Computed values

We ran r²SCAN on Sr2NiWO6 (strontium nickel tungstate) (I4/m) and found that its shear modulus is 60 GPa and its Young's modulus is 159 GPa. When Sn2CaBaO6 (P4/mmm) is calculated with HSE, the calculated band gap is 3.0 eV.